Simulation summary

Q: What does RPBE-D3//r2SCAN+rVV10 give for adsorbed GeCl$_4$ on a bare α-Al$_2$O$_3$ (0001) surface (coverage 0.73 per nm², reacted: split into GeCl3 (on Al and O) and Cl (on Al), 1 Ge-Cl bond opened) (remark: not checked against measurements; other products may be lower)?
A: The E$_{ads}$ for reactive adsorption from the gas phase (negative if exothermic) is -1.78 eV.

Task: estimate the PBE0-D3(BJ)//ωB97X-D3(BJ) result for the gas-phase oxidative addition Ir(EtCp)(CO) + H2 → IrH2(EtCp)(CO) (remark: the same calculation in ωB97M-V missed its lab check on activation energies; strong spin-orbit coupling is left out).
Answer: H(TS) − H(separated reactants) at 298 K on the triplet (S = 1) surface 41.6 kJ/mol

Task: estimate the harmonic transition-state theory on rev-vdW-DF2 result for the reaction CNH* → CN* + H* on Mo(111) (remark: this method missed its lab check on barriers).
Answer: log10(k$_f$/s⁻¹) at 200 °C 5.3, log10(k$_f$/s⁻¹) at 300 °C 6.7, log10(k$_f$/s⁻¹) at 400 °C 7.6 and log10 of the backward rate constant in site⁻¹ s⁻¹ at 300 °C and unit coverages -0.2

Task: estimate the ωB97M-V//r2SCAN+rVV10 with a CCSD(T) cluster correction result for the etch step (*Si)SiF3 + HCl(g) → *SiH + SiClF3(g) (HCl breaking the last Si-Si back bond; once the site has reacted with 2 HF) on Si(111) capped by a monolayer of H, one on each topmost Si (1.15 nm² cell) (remark: not checked against measurements; a better way to the gas may need less; other bonds change too; the product probably lies well above its usual form).
Answer: E$_{des}$ of the gaseous product 0.27 eV